First-principles data

C11H11ClN2O2S (P-1) was studied in r²SCAN+rVV10, where its bulk over shear modulus equals 2.52, its longitudinal sound speed equals 3.48 km/s, its transverse sound speed equals 1.77 km/s, its mean sound speed equals 1.99 km/s, its Debye temperature equals 273 K and its minimum lattice thermal conductivity equals 0.83 W/(m K).
C12H11IN2S (Cc) was studied in r²SCAN+rVV10 shifted to the HSE06 gap, where its refractive index at 589 nm (at 41° from c) equals 1.67, its refractive index at 589 nm (at 16° from a) equals 1.94 and its refractive index at 589 nm (along b) equals 2.15.
CaRuSi (P4/nmm) was studied in r2SCAN, where its elastic constant (C11) equals 190 GPa, its elastic constant (C12) equals 60.8 GPa, its elastic constant (C13) equals 41.9 GPa, its elastic constant (C33) equals 70.4 GPa, its elastic constant (C44) equals 35.8 GPa and its elastic constant (C66) equals 92.8 GPa.
Within r2SCAN, LaRh5Si2 (Immm) is found to have a reflectance (450 nm) of 54 %, a reflectance (550 nm) of 57 %, a reflectance (633 nm) of 59 % and a reflectance (650 nm) of 59 %.